Computed values

Calculations on interstitial O in beta-Y2Si2O7 (C2/m) with r2SCAN with HSE06 band edges (remark: further charges may be stable) yield a zero phonon line (electron capture at charge 0) of 3.82 eV.
With DFT-r2SCAN, we obtain for Cs3NaHg2H8 (P-3m1) a quadrupole coupling size (Hg) of 198 MHz and a highest NQR line (Hg) of 98.8 MHz.